{"formula": "Ta-Al compound Ta₅Al", "sg": "Cmmm, #65", "case": "+1.5% uniaxial strain parallel to [010]", "xc": "r2SCAN meta-GGA", "lattice constant a [Å]": 4.508, "lattice constant b [Å]": 13.83, "lattice constant c [Å]": 3.420, "density [g/cm³]": 14.51, "mean distance to the nearest neighbour [Å]": 2.819, "shortest distance from Ta to its first shell of neighbours [Å]": 2.807}
{"formula": "AgTeS₂", "sg": "Pmn2₁, #31", "case": "under 4 GPa pressure", "xc": "r2SCAN meta-GGA", "lattice constant a [Å]": 3.479, "lattice constant b [Å]": 7.386, "lattice constant c [Å]": 6.938, "density [g/cm³]": 5.581, "mean distance to the nearest neighbour [Å]": 2.359, "shortest distance from Te to its first shell of neighbours [Å]": 2.317}
{"formula": "ZnSnS (zinc tin sulfide)", "sg": "Cmcm, #63", "case": "under 1 GPa pressure", "xc": "r2SCAN+rVV10", "lattice constant a [Å]": 3.916, "lattice constant b [Å]": 11.64, "lattice constant c [Å]": 5.565, "density [g/cm³]": 5.659, "mean distance to the nearest neighbour [Å]": 2.709, "mean distance from the Zn site to its 2 nearest neighbours [Å]": 2.782}
{"formula": "CBrAs", "sg": "R3m, #160", "case": "under biaxial strain of -1% in the (0001) plane", "xc": "HSE06+D3", "lattice constant a [Å]": 6.915, "lattice constant c [Å]": 7.197, "density [g/cm³]": 2.788, "mean distance to the nearest neighbour [Å]": 1.698, "shortest distance from As to its first shell of neighbours [Å]": 1.656, "longest distance from As to its first shell of neighbours [Å]": 1.656}
{"formula": "Ta₆NbWC₄N₄", "sg": "Fmm2, #42", "case": "+1% uniaxial strain parallel to [010]", "xc": "r2SCAN meta-GGA", "lattice constant a [Å]": 5.735, "lattice constant b [Å]": 6.011, "lattice constant c [Å]": 20.51, "density [g/cm³]": 13.77, "mean distance to the nearest neighbour [Å]": 2.220, "shortest distance from W to its first shell of neighbours [Å]": 2.228}
{"formula": "C₁₀H₈N₂S₂", "sg": "P2₁/c, #14", "case": "under 4 GPa pressure", "xc": "HSE06+D3", "lattice constant a [Å]": 8.072, "lattice constant b [Å]": 6.190, "lattice constant c [Å]": 8.633, "density [g/cm³]": 1.850, "mean distance to the nearest neighbour [Å]": 1.232, "shortest distance from S to its first shell of neighbours [Å]": 1.712}
{"formula": "Co-Pt-Fe compound CoPt₆Fe₅", "sg": "Cmmm, #65", "case": "under 2.5 GPa pressure", "xc": "DFT (PBEsol)", "lattice constant a [Å]": 3.779, "lattice constant b [Å]": 11.34, "lattice constant c [Å]": 7.392, "density [g/cm³]": 15.81, "mean distance to the nearest neighbour [Å]": 2.629, "shortest distance from Co to its first shell of neighbours [Å]": 2.631}
{"formula": "GaCoF₆ (gallium cobalt fluoride)", "sg": "R3̄, #148", "xc": "r2SCAN meta-GGA", "lattice constant a [Å]": 4.923, "lattice constant c [Å]": 13.22, "density [g/cm³]": 4.355, "mean distance to the nearest neighbour [Å]": 1.899, "shortest distance from Ga to its first shell of neighbours [Å]": 1.897, "longest distance from Ga to its first shell of neighbours [Å]": 1.897}
{"formula": "Sc₂Pb₃Ge (scandium lead germanide)", "sg": "Pm, #6", "xc": "r2SCAN meta-GGA", "lattice constant a [Å]": 4.185, "lattice constant b [Å]": 4.284, "lattice constant c [Å]": 8.329, "density [g/cm³]": 9.007, "mean distance to the nearest neighbour [Å]": 3.032, "β of the conventional cell [°]": 104.5}
{"formula": "NaLiGeTeO₆", "sg": "R3, #146", "case": "under biaxial strain of -2% in the (0001) plane", "xc": "HSE06 hybrid DFT", "lattice constant a [Å]": 4.957, "lattice constant c [Å]": 16.15, "density [g/cm³]": 4.728, "mean distance to the nearest neighbour [Å]": 1.919, "shortest distance from Li to its first shell of neighbours [Å]": 1.908, "longest distance from Li to its first shell of neighbours [Å]": 1.908}
{"formula": "La-Cd-In-Al compound LaCdIn₂Al₄", "sg": "P4/mmm, #123", "case": "-1.5% uniaxial strain parallel to [110]", "xc": "r2SCAN meta-GGA", "lattice constant a [Å]": 4.778, "lattice constant c [Å]": 8.104, "density [g/cm³]": 5.287, "mean distance to the nearest neighbour [Å]": 2.839, "shortest distance from La to its first shell of neighbours [Å]": 3.595, "longest distance from La to its first shell of neighbours [Å]": 4.052}
{"formula": "SrTiN₂O₈", "sg": "C2/c, #15", "xc": "r2SCAN meta-GGA", "lattice constant a [Å]": 16.28, "lattice constant b [Å]": 4.824, "lattice constant c [Å]": 7.771, "density [g/cm³]": 3.504, "mean distance to the nearest neighbour [Å]": 1.505, "β of the conventional cell [°]": 115.1}